Calculations on adsorbed MoO2Cl2 on a fluorinated monoclinic HfO2 (-111) surface carrying 18.3 F atoms per nm² (coverage 0.76 per nm², intact) with r²SCAN+rVV10 (remark: the surface is metastable, as it has a lower form; a bond of the surface opens) yield a deformation energy of the surface of 0.76 eV, a deformation energy of the adsorbate of 0.41 eV, an interaction energy of the deformed adsorbate and surface of -2.28 eV, a nonlocal dispersion term of the adsorption energy of -0.42 eV, a zero-point energy change on adsorption of 0.04 eV and a highest harmonic wavenumber of the adsorbate of 1047 cm-1.
With r²SCAN+rVV10, we obtain for XeF2/α-quartz SiO2(0001), geminal silanol density 9.7 nm⁻² (coverage 0.70 per nm², intact) a deformation energy of the surface of 0.03 eV, a deformation energy of the adsorbate of 0.00 eV, an interaction energy of the deformed adsorbate and surface of -0.41 eV, a nonlocal dispersion term of the adsorption energy of -0.16 eV, a zero-point energy change on adsorption of 0.01 eV and a highest harmonic wavenumber of the adsorbate of 547 cm-1.
Calculations on SF6 on Si(100)-(2×1) where every dimer carries one NH2 on one atom and one H on the other, the NH2 always on the same side of the row (coverage 0.85 per nm², intact) with r²SCAN+rVV10 (remark: at best metastable, as a reacted form is lower in r2SCAN+rVV10) yield a deformation energy of the surface of 0.00 eV, a deformation energy of the adsorbate of 0.00 eV, an interaction energy of the deformed adsorbate and surface of -0.23 eV and a nonlocal dispersion term of the adsorption energy of -0.19 eV.
Calculations on H2 on a-Al2O3 with 7.2 F per nm² (coverage 0.90 per nm², intact) with r²SCAN+rVV10 (remark: one small patch, and a learned potential made the glass; the surface is metastable, as it has a lower form) yield a deformation energy of the surface of 0.03 eV, a deformation energy of the adsorbate of 0.00 eV, an interaction energy of the deformed adsorbate and surface of -0.22 eV, a nonlocal dispersion term of the adsorption energy of -0.04 eV, a zero-point energy change on adsorption of 0.11 eV and a highest harmonic wavenumber of the adsorbate of 4298 cm-1.